We ran DFT (LDA) on TiNiLa2O6 (P4/mmm) and found that its magnetization M is 0.00 μ_B/atom.
When Al2GeSiO7 (Cm) is calculated with DFT-PBEsol, the formation energy from the elements is -2.56 eV/atom.
We ran PBE+D3(BJ) on SnCd2MgO4 (Amm2) (uniaxial strain ∥ [010]: -2%) and found that its harmonic average of the effective mass of holes over crystal directions is 0.583 m0, its strain energy per atom is 1.795 meV/atom and its axial stress under uniaxial loading (tensile positive) is -1.300 GPa.
When Hf2CS MAX phase (P63/mmc) is calculated with optB88-vdW, the formation energy from the elements is -1.58 eV/atom.
We ran DFT-PBE on InTlP2 (R3m) (ε_biax = +1% in the (11-20) plane) and found that its length of lattice vector a is 4.294 Å, its c-axis length is 21.11 Å, its crystal density is 5.679 g cm⁻³, its mean distance to the closest neighbouring atom is 2.610 Å, its shortest P–X distance (X in the first shell) is 2.599 Å and its first-shell P bond distance (max.) is 2.665 Å.
When hcp Pt (P63/mmc) is calculated with DFT-r2SCAN, the crystal density is 21.03 g cm⁻³, the mean distance to the closest neighbouring atom is 2.734 Å, the length of lattice vector a is 2.734 Å, the c-axis length is 4.760 Å and the shortest distance between platinum and a neighbouring atom is 2.734 Å. Experimentally, Pt (cubic, Fm-3m) has a density of 21.4 g/cm³.
We ran rev-vdW-DF2 on 2H-WSe2 (ε_biax = -2.25% in the (0001) plane) and found that its min. optical phonon freq. at Γ (imag. as negative) is 13.51 cm-1.
When AlGaLa2O6 (R-3) is calculated with HSEsol, the calculated electronic band gap is 5.91 eV.
We ran AM05 on In2Al3N5 (R3m) (+2% biaxial strain in the (0001) plane) and found that its calculated electronic band gap is 1.05 eV.
When RbScRu2O6 (P4/mmm) is calculated with DFT-r2SCAN, the DOS within ~0.2 eV of EF is 0.519 states/eV per atom.
When a sheet of HfZrS4 is calculated with PBE0@PBE, the calculated electronic band gap is 2.91 eV.
When MoSeTe (P3m1) is calculated with rev-vdW-DF2, the mean atomic volume is 22.8 Å3/atom.
We ran PET-OMAD-S (machine-learned potential) on Sn5Pb5S6Te4 (Cm) (ε_biax = -1.2% in the (100) plane) and found that its strain energy per atom is 3.016 meV/atom and its average in-plane stress (tensile positive) is -1.500 GPa.
We ran DFT-PBE on CuAgBr2 (P3m1) ((0001) biaxial strain, ε∥ = +1.5%, ε⊥ = 0) and found that its harmonic average of the effective mass of holes over crystal directions is 0.557 m0, its strain energy per atom is 2.251 meV/atom and its average in-plane stress (tensile positive) is 0.925 GPa.
When PtAl4 (C2/m) (at 10 GPa) is calculated with DFT-r2SCAN, the mean atomic volume is 14.3 Å3/atom.
We ran PET-MAD-S 1.6 (machine-learned potential) on GaAl2F9 (P-3m1) and found that its bulk modulus B0 is 129 GPa.
When a two-dimensional (2D) nanosheet of TaTe2 (in-plane strain: +4.5%, biaxial) is calculated with DFT-r2SCAN, the calculated electronic band gap is 0.00 eV.
We ran DFT (LDA) on Sn2SSe3 (P-3m1) (ε_biax = +0.5% in the (0001) plane) and found that its harmonic average of the effective mass of holes over crystal directions is 0.588 m0.
When Ba2PrSbO6 (Fm-3m) is calculated with DFT-r2SCAN, the spin polarization ratio near the Fermi energy is 100 % and the maximum local spin moment is 1.798 μB.
When Sn8AgAu (C222) is calculated with PET-OMat-S (machine-learned potential), the formation energy from the elements is -0.03 eV/atom.
When a sheet of Sb2Te3 (-3% biaxial strain in its plane) is calculated with MACE-MPA-0+D3(BJ) (machine-learned potential), the strain energy per atom is 11.98 meV/atom and the average in-plane stress (tensile positive) is -2.151 N/m.
When MgCu3PdV3 (P4mm) is calculated with PET-MAD-S 1.6 (machine-learned potential) (remark: without LO-TO splitting), the highest phonon wavenumber at q = 0 (without LO–TO splitting) is 358 cm-1.
When Te3SeO12 (P4/m) is calculated with DFT-PBEsol, the length of lattice vector a is 5.151 Å, the c-axis length is 7.496 Å, the crystal density is 5.458 g cm⁻³, the mean distance to the closest neighbouring atom is 1.860 Å, the shortest Te–X distance (X in the first shell) is 1.874 Å and the first-shell Te bond distance (max.) is 1.960 Å.
When BiSrSbO6 (P312) (external pressure of 20 GPa) is calculated with PBE+D3 (remark: doubtful), the harmonic average of the effective mass of holes over crystal directions is 2.487 m0.
When AlGaPAs (Pmm2) (uniaxial strain ∥ [010]: -1.6%) is calculated with PET-OMAD-S (machine-learned potential), the strain energy per atom is 1.879 meV/atom and the axial stress under uniaxial loading (tensile positive) is -1.758 GPa.
We ran DFT-PBEsol on Pb2SbTaO6 (Amm2) and found that its effective mass of electrons is 0.60 m0.
We ran DFT-PBEsol on SnBaO2S (P4/mmm) (remark: doubtful) and found that its DOS within ~0.2 eV of EF is 0.125 states/eV per atom.
When lithium formate monohydrate (LiCH3O3) (external pressure of 4 GPa) is calculated with r2SCAN+D3(BJ), the mean atomic volume is 8.0 Å3/atom.
When Bi2Sn6AuCu (C2) is calculated with r2SCAN+rVV10, the formation energy from the elements is 0.07 eV/atom.
When Fe3Pt (P4/mmm) is calculated with WC (remark: doubtful), the mean magnitude of the group velocity on the Fermi surface is 2.440 10⁵ m/s.
We ran AM05 on Ag2PbGeTe4 (Ama2) (-2.4% biaxial strain in the (001) plane, other dimensions held) (remark: doubtful: the gap is so narrow that the bands may be inverted) and found that its harmonic average of the effective mass of holes over crystal directions is 0.210 m0.
When a two-dimensional (2D) nanosheet of ScAsSe2Te (lattice fixed to that of ScSbSe2Te) is calculated with MS2 (remark: doubtful), the electron affinity is 4.70 eV.